tantalum(IV) carbide [Fm3̄m], osmium impurity atoms dissolved, rich limits set by the pure elements or spontaneous vacancies, ignoring other compounds
functional: optB86b-vdW on r2SCAN geometries
remark: not checked against measurements
equilibrium activation energy for diffusion by the interstitial mechanism, relative to its most stable site (Ta-rich limit): 8.27 eV
equilibrium activation energy for diffusion by the interstitial mechanism, relative to its most stable site (C-rich limit): 8.87 eV

vanadium(III) nitride [P6̄m2], lithium impurity atoms dissolved, rich limits set by the pure elements or spontaneous vacancies, ignoring other compounds
functional: optB86b-vdW on r2SCAN geometries
remark: not checked against measurements; this route is in doubt
equilibrium activation energy for diffusion by the interstitial mechanism, relative to its most stable site (V-rich limit): 3.87 eV
equilibrium activation energy for diffusion by the interstitial mechanism, relative to its most stable site (N-rich limit): 6.61 eV

dipalladium silicide [P6̄2m], indium impurity atoms dissolved, rich limits set by the pure elements or spontaneous vacancies, ignoring other compounds
functional: r²SCAN
remark: not checked against measurements
equilibrium activation energy for diffusion by the interstitial mechanism, relative to its most stable site (Pd-rich limit): 4.89 eV
equilibrium activation energy for diffusion by the interstitial mechanism, relative to its most stable site (Si-rich limit): 3.06 eV

zirconium disilicide [Cmcm], palladium impurity atoms dissolved, rich limits set by the pure elements or spontaneous vacancies, ignoring other compounds
functional: optB86b-vdW on r2SCAN geometries
remark: not checked against measurements
equilibrium activation energy for diffusion by the interstitial mechanism, relative to its most stable site (Zr-rich limit): 3.96 eV
equilibrium activation energy for diffusion by the interstitial mechanism, relative to its most stable site (Si-rich limit): 2.95 eV

TaSi2 [P6222], dissolved Ga, rich limits set by the pure elements or spontaneous vacancies, ignoring other compounds
functional: PBEsol on r2SCAN geometries
remark: not checked against measurements
equilibrium activation energy for diffusion by the interstitial mechanism, relative to its most stable site (Ta-rich limit): 5.38 eV
equilibrium activation energy for diffusion by the interstitial mechanism, relative to its most stable site (Si-rich limit): 4.51 eV

zirconium(IV) carbide [Fm3̄m], molybdenum impurity atoms dissolved, rich limits set by the pure elements or spontaneous vacancies, ignoring other compounds
functional: RPBE on r2SCAN geometries
remark: not checked against measurements
equilibrium activation energy for diffusion by the interstitial mechanism, relative to its most stable site (Zr-rich limit): 8.03 eV
equilibrium activation energy for diffusion by the interstitial mechanism, relative to its most stable site (C-rich limit): 8.91 eV